First-principles data

With r2SCAN, we obtain for orthorhombic TaRu3P2 (Pmc21, #26) a N(EF) of 0.54 per eV per atom.